Ba₅Y (P4/mmm, #123); DFT (r2SCAN); nearest neighbours (Ba–Y) 3.97 Å; nearest neighbours (Ba–Ba) 4.32 Å
RaCdOTe (P6₃mc, #186); r2SCAN+rVV10; electron density of states mass 0.19 m_e; effective density of conduction states at 300 K 2.2e+18 per cm³; distance to the next conduction band 0.54 eV; hole mass 0.83 m_e; hole density of states mass 1.6 m_e; effective density of valence states at 300 K 5.1e+19 per cm³